DFT results

hydroxylated α-Al2O3(0001), with 15.3 bridging OH per nm², Al atom (in C4H10Al; bonded to 2 C, and to 2 O of the surface) of the adsorbed product of the step O-H* + AlEt3 → O-AlEt2* + C2H6, coverage 0.73 per nm² / r2SCAN ΔSCF on r2SCAN+rVV10 geometries (remark: its lab check passed, but had no case like this; the product may have lower forms) / Al 2p3/2 BE shift from the substrate signal: -0.48 eV / initial-state contribution to the Al 2p3/2 core-level shift relative to the substrate peak: -0.56 eV / screening component of the substrate-referenced aluminum 2p3/2 binding-energy shift: 0.08 eV